Calculated properties

Task: estimate the DFT (PBEsol) result for Mg at the (10-12)[1-210] symmetric tilt grain boundary in hcp Ru (1.46 solute atoms per nm²) (remark: the same calculation in r2SCAN missed its lab check).
Answer: segregation energy from its most stable site in bulk Ru (negative if bound) (most stable site) -0.62 eV